Crystal	Space group	Method	Remark	Result
GaSe, doped with 10^17.6 cm⁻³ Zn, grown at 900 °C with anion share 0.9	-	r2SCAN	in holes, at the solubility limit	log10 of the maximum achievable doping in cm⁻³ 17.76
TaNbO5	Cm	r2SCAN+D4	-	total magnetic moment per atom 0.0 μ_B/atom
Nd4CdS5F4	P4/nmm	r2SCANh	4f moments left out	total magnetic moment per atom 0.0 μ_B/atom
LiHS	P4/nmm, #129	r2SCAN+rVV10	-	total magnetic moment per atom 0.0 μ_B/atom